Computed values

DFT (LDA) gives Nb4CN3 [P-3m1] (-1.6% biaxial strain in the (11-20) plane) a density of states within about 0.2 eV of the Fermi level of 0.297 states/eV per atom.
DFT-PBEsol gives Sb2RuAlO6 [C2/m] (at 12 GPa) a density of states within about 0.2 eV of the Fermi level of 0.343 states/eV per atom and a spin polarisation near the Fermi level of -13.22 %.